{"formula": "Br6 Cs1 Sb1 Sr1", "sg": "P312", "xc": "r²SCAN", "electron effective mass m* [m_0]": 1.20}
{"formula": "Ca4N2BrI", "sg": "R-3m", "xc": "r²SCAN", "electron effective mass m* [m_0]": 0.57}
{"formula": "Bi2 S4 Sb4 Te5", "case": "ultrathin sheet", "xc": "HISS", "remark": "doubtful", "conduction band minimum below the vacuum level [eV]": 4.5}
{"formula": "Nb6 Pd1 W1", "sg": "I4/mmm", "case": "(100)-oriented surface, film thickness 4.6 Å", "xc": "GGA-PBEsol", "workfunction [eV]": 4.4}
{"formula": "O6 Rh2 Sr1", "sg": "P-31m", "xc": "r2SCAN-L", "density of states within about 0.4 eV of the Fermi energy [states/eV per atom]": 0.539, "spin polarization around the Fermi energy [%]": -29.48, "largest local magnetic moment (spin contribution) [Bohr magnetons]": 0.933}
{"formula": "Ir3 Pt1", "sg": "I4/mmm", "case": "Ni_Pt center, 1 out of 8", "xc": "r²SCAN", "ΔE_sub [eV]": -0.1}
{"formula": "Pt2 Rh1 Ta3", "sg": "P4/mmm", "xc": "LDA (VWN)", "theoretical energy band gap [eV]": 0.0}
{"formula": "RuRh4Pt4", "sg": "I4/mmm", "case": "(100) surface, 12.2 Å film", "xc": "HSE06", "theoretical energy band gap [eV]": 0.0}
{"formula": "Cu2 O8 Ru3", "sg": "C2/m", "case": "(100)-oriented surface, film thickness 9.4 Å", "xc": "r2SCAN+rVV10", "workfunction [eV]": 5.5}
{"formula": "Al3 Co1 Rh2", "sg": "P4/mmm", "case": "(101)-oriented surface, film thickness 11.1 Å", "xc": "vdW-DF2", "magnetic moment [Bohr magnetons per atom]": 0.0}
{"formula": "delafossite LaCuO2", "sg": "R-3m", "case": "Rh_Cu center, 1 out of 8", "xc": "DD-RSH-CAM", "remark": "doubtful", "theoretical largest spacing between adjacent energy levels near the Fermi level [eV]": 3.648}
{"formula": "Pt6GaAl", "sg": "P4/mmm", "xc": "r²SCAN", "spectral reflectance at 589 nm [%]": 60.01, "refractive index at a wavelength of 589 nm": 4.904, "k at 589 nm": 3.768, "refractive index at a wavelength of 193 nm": 1.721, "k at 193 nm": 1.605}
{"formula": "Ba1 N3 W1", "sg": "C2/m", "case": "O_N center (next to 1 N), 1 out of 18", "xc": "GGA-PBEsol", "ΔE_sub [eV]": -0.9}
{"formula": "N1 Sc1 Zn1 Zr2", "sg": "P4/mmm", "case": "neutral V_Zr center, 30 atoms/cell", "xc": "LDA", "density of states within about 0.4 eV of the Fermi energy [states/eV per atom]": 0.613}
{"formula": "S3 Se3 Ti1 Zr2", "sg": "Cm", "xc": "r2SCAN+D3(BJ)", "directional harmonic mean hole mass ⟨1/m_h*⟩⁻¹ [m_0]": 0.268}
{"formula": "Cd4 Lu1 Ni16 Y3", "sg": "P-43m", "xc": "GGA-PBEsol", "density of states within about 0.4 eV of the Fermi energy [states/eV per atom]": 0.865, "ΔE_mix vs. F-43m YNi4Cd and F-43m LuNi4Cd [meV per atom]": 0.209}